- monoclinic Zr₈Tc [C2/m, no. 12], (11-3)-oriented surface: r2SCAN surface energy per unit area 1.69 J/m2